Calculations on NiO<sub>4</sub>Se (Cmcm, no. 63) with r2SCAN yield a shear modulus of 50 GPa and an elastic modulus of 126 GPa.
With a hydrogen-like model (on r2SCAN's band mass), we obtain for interstitial F in PdSe2 (C2/c) (remark: a hydrogen-like estimate) a position of the defect's donor level below E<sub>CBM</sub> of 0.01 eV and a trap depth of the deepest defect level, relative to the nearest band edge of 0.01 eV.